Pr₂O₂S (P3̄m1, #164), +0.5% isotropic strain within the (112̄0) plane
functional: DFT-PBEsol
density of states within about 0.2 eV of the Fermi energy: 2.532 states/eV per atom
spin polarization around the Fermi energy: 100 %
maximum local spin moment: 1.850 μ_B
strain energy: 0.541 meV atom⁻¹
⟨σ_∥⟩ (tension positive): 0.994 GPa

cubic Laves phase UMn₂
functional: DFT-r2SCAN
remark: doubtful
density of states within about 0.2 eV of the Fermi energy: 1.119 states/eV per atom
spin polarization around the Fermi energy: -56.73 %
maximum local spin moment: 3.001 μ_B

WZrS2Se2 (P3m1)
functional: optB88-vdW
density of states within about 0.2 eV of the Fermi energy: 0.311 states/eV per atom

BaCu4Sb2 (R-3m)
functional: DFT-r2SCAN
density of states within about 0.2 eV of the Fermi energy: 0.306 states/eV per atom

Co2NiPd (P21/m)
functional: BEEF-vdW
density of states within about 0.2 eV of the Fermi energy: 1.119 states/eV per atom
spin polarization around the Fermi energy: -76.30 %
maximum local spin moment: 1.761 μ_B

ordered TiGe₀.₄Si₀.₆ (P2/m, #10)
functional: WC
density of states within about 0.2 eV of the Fermi energy: 0.566 states/eV per atom

NiAs-type VS (P63/mmc)
functional: DFT-PBEsol
density of states within about 0.2 eV of the Fermi energy: 0.717 states/eV per atom
mean Fermi speed: 3.768 10⁵ m/s

rock-salt GeC (Fm3̄m, #225)
functional: GFN1-xTB (tight binding)
density of states within about 0.2 eV of the Fermi energy: 0.478 states/eV per atom
mean Fermi speed: 5.485 10⁵ m/s
energy relative to the R3m phase: 959.0 meV atom⁻¹

PtIrCu2Al6 (P3m1)
functional: DFT-r2SCAN
density of states within about 0.2 eV of the Fermi energy: 0.197 states/eV per atom

Mo₂CrTaN₄ (P3̄m1, #164)
functional: HSE12s
density of states within about 0.2 eV of the Fermi energy: 0.141 states/eV per atom
arithmetic mean of the Voigt and Reuss shear moduli: 245.3 GPa
Hill Young's modulus E_H: 598.4 GPa
elastic stiffness c11: 672.8 GPa
elastic stiffness c12: 216.4 GPa
elastic stiffness c13: 151.6 GPa

WMo5N3 (P3m1)
functional: OFR2
density of states within about 0.2 eV of the Fermi energy: 0.548 states/eV per atom

CaTeSe₂ (P4mm, #99), at the lattice parameters of BaTeSe₂
functional: DFT (LDA)
remark: doubtful: the k-mesh, or the interpolation on it, may be too coarse
density of states within about 0.2 eV of the Fermi energy: 0.011 states/eV per atom

Ir₂Co₃ (I4/mmm, #139)
functional: MVS
density of states within about 0.2 eV of the Fermi energy: 0.975 states/eV per atom
spin polarization around the Fermi energy: -48.87 %
maximum local spin moment: 1.957 μ_B

CaMg₃La₂Pt₄ (C222, #21)
functional: DFT-HSE06
density of states within about 0.2 eV of the Fermi energy: 0.427 states/eV per atom

Fr₂CuF₅ (P4/mmm, #123)
functional: DFT-PBEsol
remark: doubtful: the average over energy may be far from the value at the Fermi level itself, and can even change the other way
density of states within about 0.2 eV of the Fermi energy: 0.478 states/eV per atom

Sn3S4Te2 (P3m1), on the lattice of Zr3S4Te2
functional: HSE06+D3(BJ)
density of states within about 0.2 eV of the Fermi energy: 0.165 states/eV per atom

YSi₂ (Fm3̄m, #225)
functional: HISS
density of states within about 0.2 eV of the Fermi energy: 0.435 states/eV per atom
mean Fermi speed: 9.852 10⁵ m/s
energy relative to the I41/amd phase: 895.9 meV atom⁻¹

TaSn₂S₃Se₃ (P3m1, #156)
functional: optB88-vdW
density of states within about 0.2 eV of the Fermi energy: 0.273 states/eV per atom

Ba₃Ag₂Bi₄ (C2/m, #12), at the lattice parameters of Ba₃Ag₂Sb₄
functional: DFT-r2SCAN
remark: doubtful: a control may not isolate what it is meant to, or may not be quite as described
density of states within about 0.2 eV of the Fermi energy: 0.131 states/eV per atom

Sn₂Cd₃STe₄ (C2/m, #12), at the lattice parameters of Sn₂Ge₃STe₄
functional: DFT-PBEsol
density of states within about 0.2 eV of the Fermi energy: 0.237 states/eV per atom

Ba₂Ni₂Al (Immm, #71), at the lattice parameters of Ca₂Ni₂Al
functional: DFT (LDA)
density of states within about 0.2 eV of the Fermi energy: 0.687 states/eV per atom

FeCoSn (P3m1, #156)
functional: DFT-r2SCAN
density of states within about 0.2 eV of the Fermi energy: 0.563 states/eV per atom
spin polarization around the Fermi energy: -31.07 %
maximum local spin moment: 2.954 μ_B

Sr2NiO2ClI (I4mm)
functional: DFT-PBEsol
density of states within about 0.2 eV of the Fermi energy: 0.410 states/eV per atom
spin polarization around the Fermi energy: -56.96 %
maximum local spin moment: 0.554 μ_B

Hf2NbTl (Cmcm)
functional: DFT (LDA)
density of states within about 0.2 eV of the Fermi energy: 0.934 states/eV per atom

Ti₈Rh (I4/mmm, #139), 12 GPa
functional: DFT-PBEsol
density of states within about 0.2 eV of the Fermi energy: 1.543 states/eV per atom

Ag₅NiSn₂ (R3m, #160)
functional: DFT-HSE06
density of states within about 0.2 eV of the Fermi energy: 0.263 states/eV per atom

NiCuAl (Imma, #74)
functional: DFT-HSE06
remark: doubtful: the k-mesh, or the interpolation on it, may be too coarse
density of states within about 0.2 eV of the Fermi energy: 0.379 states/eV per atom

FePt₂Ni (P4/mmm, #123), uniaxial strain ε = +0.5% along [100]
functional: DFT-PBEsol
density of states within about 0.2 eV of the Fermi energy: 0.920 states/eV per atom
spin polarization around the Fermi energy: -55.06 %
maximum local spin moment: 3.113 μ_B
strain energy: 0.203 meV atom⁻¹
axial stress under uniaxial loading (tensile positive): 1.048 GPa

SmFe2C2 (I4/mmm)
functional: DFT-r2SCAN
remark: doubtful: the cells may be in different spin or electronic states, so their differences needn't come from the stated change
density of states within about 0.2 eV of the Fermi energy: 1.002 states/eV per atom
spin polarization around the Fermi energy: 69.99 %

WRhNi₂ (I4/mmm, #139), -0.5% isotropic strain within the (100) plane
functional: DFT-HSE06
remark: doubtful: the average over energy may be far from the value at the Fermi level itself, and can even change the other way
density of states within about 0.2 eV of the Fermi energy: 0.462 states/eV per atom

TaZnGa₂ (P4/mmm, #123)
functional: DFT (LDA)
density of states within about 0.2 eV of the Fermi energy: 0.507 states/eV per atom

hexagonal ZrO
functional: DFT-PBEsol
density of states within about 0.2 eV of the Fermi energy: 0.053 states/eV per atom